LiHf₂VF₁₁ [C2/m, no. 12] / r2SCAN+U / sizes of spin moments (with spin-orbit coupling, V): 2.26 μB